Calculated properties

Formula; Case; Method; Remark; Φn(top interface) − Φn(stoichiometric top interface) [eV]
W/o-Hf0.5Zr0.5O2/W stack in short circuit ((001)-oriented Pca2_1 film, (110)-oriented metal); 8 cation planes thick, ordered alloy, bcc W strained to fit the film, abrupt single-domain model, polarization counted from cubic fluorite, with 1 O added for each outermost cation at its top interface, polarized away from the top interface; RPBE on r2SCAN+rVV10 geometries; not checked against measurements; 0.43
a shorted capacitor of polar (Pca21) Hf0.5Zr0.5O2 (001) between Mo(110) electrodes; 8 cation planes thick, ordered alloy, bcc Mo strained to fit the film, abrupt single-domain model, polarization counted from cubic fluorite, with 1/2 H added for each outermost cation at its top interface, polarized away from the top interface; LDA on r2SCAN+rVV10 geometries; not checked against measurements; -0.05
wurtzite Al0.67Sc0.33N(0001) thin-film capacitor with its top and bottom Pt(111) electrodes shorted together; 8 cation planes thick, ordered alloy with zigzag chains of the rarer cation, fcc Pt strained to fit the film, abrupt single-domain model, with 1/3 N added for each outermost cation at its top interface, polarized away from the top interface; LDA on r2SCAN+rVV10 geometries; not checked against measurements; 0.35
Ru/o-Hf0.5Zr0.5O2/Ru stack in short circuit ((111)-oriented Pca2_1 film, (0001)-oriented metal); 6 cation planes thick, ordered alloy, hcp Ru strained to fit the film, abrupt single-domain model, polarization counted from cubic fluorite, with 1 O added for each outermost cation at its top interface, polarized away from the top interface; r2SCAN+rVV10; not checked against measurements; 0.84